Calculated properties

Task: estimate the LAK result for NbAu₃Zn₂ (P4/mmm) (remark: doubtful: it includes the strain energy of another functional's geometry).
Answer: E_form -0.1 eV atom⁻¹

Task: estimate the rSCAN result for Ir₂Ni₄Sn₂C (P4/mmm) (remark: doubtful: it includes the strain energy of another functional's geometry).
Answer: E_form 0.0 eV atom⁻¹

Q: What does r2SCAN+D4 give for C₈H₅ClP₄ (P1̄)?
A: The E_form is 0.2 eV atom⁻¹.

Task: estimate the SCAN result for NaSrHfNbO6 (F-43m).
Answer: E_form -3.3 eV atom⁻¹